First-principles data

PBE0-D3(BJ)/SMD//B3LYP-D4 predicts that the HF-mediated cleavage, with HCl, of the Si–O bond in the SiO_xN_y cluster Si(NH2)(OH)2–OSiH3 in aqueous solution (with 3 extra water molecules treated explicitly, 1 mol L⁻¹ preassembled etchant, via an associative pathway) (remark: this method missed its lab check; probably overstates the barrier, as another protonated group would leave first) has a Gibbs free energy barrier at 25 °C (largest rise from the reactants or any preceding minimum) of 43.9 kJ mol⁻¹ and a log10 of the Eyring rate constant per bond (s⁻¹) at 25 °C and 1 M preassociated etchant of 5.1.
HSE06 ΔSCF on r2SCAN geometries predicts that the Al(Ga)–Mg(Ga) pair in GaN (charge -1, atom: N with 1 Al at 1.85 Å, 2 Ga at 1.91 to 1.92 Å and 1 Mg at 2.04 Å, 1.9 Å from the defect) (remark: such values missed their lab check) has a N 1s XPS chemical shift relative to the defect-free host of -1.16 eV.
DFT-HSE06 predicts that N on O's site next to Zr on La's site in hexagonal La2O3 (P-3m1) (charge +3, spin 1/2, on the O site with 4 La at a mean 2.39 Å, about C1 symmetry, nucleus: Zr with 5 O at 2.08 to 2.17 Å and 1 N at 2.25 Å, part of the defect, 2.25 Å from the atom with the most spin) has a quadrupolar coupling constant of ⁹¹Zr of -35.5 MHz, a η_Q of 0.79, an atomic spin population (Voronoi partitioning) of -0.002 electrons, a N_s↑ − N_s↓ in the atom's PAW sphere of -0.001 electrons and a d contribution to the site's PAW-sphere spin magnetisation of -0.004 electrons.
PBEsol ΔSCF on r2SCAN+rVV10 geometries predicts that a Si atom (in H2ISi; bonded to 2 H and I, and to As of the surface) of reacted SiH2I2 (split into H2ISi (on As) and I (on In)) on bare In0.5Ga0.5As(110) (coverage 0.69 per nm²) (remark: its lab check passed, but had no case like this; the alloy is an ordered stand-in; other products may be lower) has a Si 2p3/2 BE (vs. E_vac of the adsorbate-free surface, one-point calibration to experiment) of 105.87 eV.
rev-vdW-DF2 predicts that an ordered monolayer of the aminosilane C15H33NSi (O-H* + R-SiMe2(NMe2) → O-SiMe2R* + HNMe2, R = undec-10-enyl) on OH-covered (0001) face of α-Al2O3 bearing 15.3 bridging OH groups per square nanometre (areal density 2.04 nm⁻², 2-molecule supercell) (remark: this kind of calculation missed its lab check) has a SAM thickness (uncoated surface's top atom to molecules' top atom, H atoms excluded) of 8.4 Å.
RPBE on rescaled r2SCAN geometries predicts that a substrate-free layer, 0.8 nm thick, parallel to the (100) plane of Al2Cu (I4/mcm, tetragonal) (ordered nitrogen adsorption at 3.5 atoms/nm² on the upper face of a slab of 8 atomic planes, each side ending in Al initially 1.09 Å from the Al plane beneath, conduction along [010] at 300 K) (remark: not checked against measurements; partly reconstructed from the ideal cut) has a width-normalised Sharvin conductance G_Sh/W of 5.42 G₀/nm, a ballistic conductance per unit cross-sectional area of 0.515 ×10¹⁵ S/m², a specific ballistic conductance (G/A) divided by its bulk value of 0.547, a ratio of electrical conductivity to that of the bulk for a common constant relaxation time of 0.304 and a ballistic conductance normalised by that of the bare film for the same transport direction of 0.703.
LAK on r2SCAN geometries gives BAs (F-43m) with a substitutional carbon concentration of 2.3×10²¹ cm⁻³ (6.25% of the boron sublattice) (periodic charge-neutral doping, pristine r2SCAN lattice constants, SOC not included) (remark: the same calculation in HSE06 missed its lab check) a computed doping-induced band gap change between the host-like band edges of -0.104 eV.
DFT-r2SCAN predicts that Al3Ta (I4/mmm, tetragonal) (D0₂₂ structure, (001)[010] shear at a constant hydrostatic pressure of 4 GPa, other stresses relaxed, stress and strain measured from the pressurized state) has a strain perpendicular to the slip plane at a shear strain of 1.4% of 0.0 %, a strain perpendicular to the slip plane at a shear strain of 3.5% of 0.1 %, a strain perpendicular to the slip plane at a shear strain of 7% of 0.4 %, a strain perpendicular to the slip plane at a shear strain of 10.5% of 1.0 %, a strain perpendicular to the slip plane at a shear strain of 14% of 1.7 % and a strain perpendicular to the slip plane at a shear strain of 17.5% of 2.5 %.
rev-vdW-DF2 predicts that the decomposition of adsorbed Si(CH3)3(OC(CH3)(CHC(CH3)(O))) to adsorbed acetylacetonate and adsorbed Si(CH3)3 on Pt(111) (acac: acetylacetonate) has a r(O···Si) of the scissile bond in the transition structure of 2.10 Å, a transition-state imaginary-mode wavenumber with immobile slab atoms, sign dropped of 123 1/cm, a net Bader charge of the adsorbate at the transition state of 0.08 e and a ΔZPE‡ (forward) of -0.02 eV.
ωB97M-V/C-PCM//B3LYP-D4 predicts that Si–O bond cleavage in Si(OH)2F-OSi(OH)3 (a cluster model of SiO2) by H3PO4 in aqueous solution (extra explicit waters: 4, etchant: 1 M, mechanism: associative) (remark: this method missed its lab check; the change with temperature is unreliable) has a log₁₀(k_TST/s⁻¹) per bond (80 °C, [etchant] = 1 M) of 0.9 and a log₁₀(k_TST/s⁻¹) per bond (160 °C, [etchant] = 1 M) of 0.7.
r2SCAN-D4/SMD//B3LYP-D4 with no outer waters and a literature proton hydration energy gives the aqueous-phase conversion of [Ru(HSO4)(H2O)5]⁺ to [Ru(SO4)(H2O)5] with release of H⁺ (ligand, in any protonation state: sulfate) (remark: the same calculation in ωB97M-V/SMD missed its lab check; the method's mean absolute error on like measurements is 4.0 log units; a structure keeps a stray imaginary mode) a pK_a at 25 °C of -3.3.
HISS predicts that carbon substituting for oxygen together with added hydrogen near the amorphous Al2O3/amorphous InGaZnO4 interface (6.3 Å into the a-InGaZnO4 from interface 2) (remark: one site in one model; one charge is only metastable; the passivant doesn't stay bonded at the defect; includes a wider rearrangement of the stack; an unsure charge correction; the same calculation in HSE06 missed its lab check) has a defect level (+5/+4) above E_V of a-InGaZnO4 of 6.55 eV.
r2SCAN with a full core hole predicts that an O atom (neighbours Ga at 1.87 Å (which has 4 O), Ga at 1.88 Å (4 O), Ga at 1.97 Å (4 O); 1.99 Å from the defect) at an O vacancy (charge +2; the missing O was bonded to 1 In and 2 Ga; nearest metals Ga at 2.1 Å, Ga at 2.3 Å, In at 2.4 Å, Ga at 3.1 Å and Ga at 3.2 Å) in amorphous InGaO_x (In/Ga = 1/5) (broadening of 1 eV, energy axis shifted so the ZnO peak matches experiment) (remark: not checked against measurements; a learned potential made the glass; includes a lasting rearrangement of the glass) has a cross section at the 1st of 2 maxima in the O K-edge NEXAFS spectrum of 1.53 Mb and an O K-edge absorption cross section at the 2nd of 2 peaks of 0.82 Mb.
DFT-HSE06 predicts that Pd(Ga) in GaP (energetically preferred configuration in each charge state) (remark: not checked against measurements) has a trace of the relaxation volume tensor for q = -2, E_F at the VBM of -0.5 Å³, a relaxation volume ΔV_rel of the -2 charge state, Fermi energy at the conduction band edge of 5.9 Å³, a linear strain dependence of the formation energy under in-plane biaxial tension on (001), defect charge -2, Fermi level pinned at the valence band edge of 3 meV/%, a dE_f/dε for uniaxial stress ∥ [110] (ε > 0 in tension, q = -2, E_F = E_VBM, min. over orientations) of -23 meV/% and a max. dE_f/dε over orientations (uniaxial stress ∥ [110], tensile ε > 0, q = -2, E_F = E_VBM) of 26 meV/%.
rev-vdW-DF2//r2SCAN+rVV10 gives the reaction Si-H* + InMe3 → Si-InMe2* + CH4 (ligand exchange on a hydrogen-ended surface) on 4H-SiC(0001), with one H on each top Si atom (0.98 nm² cell) (remark: not checked against measurements; on the hexagonally stacked one of this polytype's two terraces) an intrinsic activation energy (adsorbed state to transition state) of 1.61 eV, a relative energy of the TS (separated reactants = 0) of 1.21 eV, a backward activation energy from the adsorbed product complex of 2.26 eV and an overall energy barrier including desorption (largest rise from any state to a subsequent one) of 1.61 eV.
r2SCAN+rVV10 gives a surface Ta atom (bonded to 5 N, and to Cl and Ti of the adsorbate; 0.5 Å below the adsorbate-free surface's top heavy atom; one of 2 alike) beside intact adsorbed TiCl4 on clean, distorted cubic TaN(100) surface (coverage = 0.65/nm2) (remark: the thin slab distorts; the surface is metastable, as it has a lower form) a smallest bond length d(Ta–N) of 2.22 Å, a Ta-N bond length (max) of 2.32 Å, a surface–adsorbate Ta–Cl bond length of 2.47 Å and a surface–adsorbate Ta–Ti bond length of 2.79 Å.
LAK on r2SCAN geometries predicts that a Ga atom (bonded to 5 O; 3.49 Å from the defect) at interstitial H (charge +1; as a hydroxyl; nearest metals Ga at 2.5 Å, Ga at 2.5 Å, Ga at 2.7 Å, Ga at 2.9 Å and Ga at 3.1 Å) in amorphous Ga2O3 (a-Ga2O3) (remark: such values missed their lab check; a learned potential made the glass; the sign means little, as η is near 1) has a C_Q(⁷¹Ga) of 19.4 MHz.
DD-r2SCAN gives the Pt(Si)–C(i) pair in Si (spin-polarized, total moment 0 μB at charge state 0 and 1 μB at charge state -1, not the lowest-energy structure but a metastable one at charge state -1) (remark: the same atoms are lower as another defect; the spin is unsure; from an extrapolated curve; such barriers missed their lab check, and real ones can be far lower) a classical electron capture barrier at charge 0 from the configuration coordinate diagram of 0.61 eV.
DFT-r2SCAN gives a substitutional chlorine impurity (Cl_O) in amorphous InGaZnO4 prepared by melt quenching at 3 K/ps (where the removed O had bonds to Zn (2.02 and 2.10 Å) and In (2.07 and 2.12 Å)) (remark: a learned potential made the glass; not checked against measurements; one site in one model; includes a lasting rearrangement of the glass) a Fermi level, counted upwards from the conduction band minimum, at which the ion takes two electrons and parts into a neutral O vacancy and a distant ion (charge +1) of 0.52 eV.
DFT-r2SCAN predicts that an O atom (bonded to 2 In, 1 Ga and 1 Zn; 2.86 Å from the defect) at an O vacancy holding one H (charge +1; as H on metal; the missing O was bonded to 3 In and 1 Ga; nearest metals Ga at 1.7 Å, In at 2.4 Å, In at 2.4 Å, In at 2.8 Å and Zn at 3.5 Å) in a-In–Ga–Zn–O with cation ratio In:Ga:Zn = 5:1:6 (remark: such values missed their lab check; a learned potential made the glass; the sign means little, as η is near 1) has a ¹⁷O quadrupolar coupling constant C_Q of 2.68 MHz and an asymmetry parameter η of the electric field gradient tensor of 0.90.
DFT-r2SCAN gives an O atom (neighbours Ga at 1.88 Å (which has 4 O), Ga at 1.90 Å (4 O), Ga at 1.91 Å (4 O); 2.08 Å from the defect) at an O vacancy (charge +2; the missing O was bonded to 3 Ga; nearest metals Ga at 2.0 Å, Ga at 2.1 Å, Ga at 2.2 Å, In at 3.2 Å and Ga at 3.7 Å) in amorphous InGaO_x (In/Ga = 1/2) (remark: such values missed their lab check; a learned potential made the glass; includes a lasting rearrangement of the glass) a ¹⁷O quadrupolar coupling constant C_Q of 6.89 MHz and an asymmetry parameter η of the electric field gradient tensor of 0.26.
rev-vdW-DF2 predicts that Cl adsorbed on the Co/Si-terminated CoSi(100) surface with 13.7 preadsorbed Si atoms per nm² (periodic surface cell of 1.17 square nanometres) has a net Bader charge of the adsorbate of -0.74 e, a ΔΦ_ads of 0.34 eV and an upper end of the adsorbate's harmonic vibrational spectrum of 323 1/cm.
r2SCAN+rVV10 gives the etch step (*N)3SiF + HF(g) → (*N)2SiF2 + *NH (HF breaking the Si-N back bond, with a neighbouring group of the surface as the proton's relay) on amorphous Si3N4 slab bearing 4.3 NH2 and 4.3 NH per square nanometer of surface (site: Si, initial bonds: F 1.60 Å, N 1.73 Å, N 1.76 Å, N 1.78 Å, bond broken: 1.78 Å, cell area: 1.16 nm²) (remark: one patch of a glass that a learned potential made; one site of one small amorphous model; the surface is metastable, as it has a lower form) a position of the slab's highest filled level prior to reaction, with the vacuum level set to zero of -4.91 eV and a pre-reaction lowest unoccupied energy level of the slab with respect to vacuum of -1.03 eV.
r2SCAN+rVV10//rev-vdW-DF2 gives the reaction TiCpCl3* → TiCpCl2* + Cl* on Al-terminated Al3Ti(110) precovered with 17.1 H per nm² (periodic surface cell of 1.4 square nanometres) (remark: the same calculation in rev-vdW-DF2 missed its lab check on clean surfaces' barriers; the layer rearranges into a higher form than its reference, and a lower one may exist; the search may have missed a lower arrangement of the layer; it binds differently on the clean surface) an E_TS(covered) − E_TS(clean), both relative to the gas phase of -0.55 eV.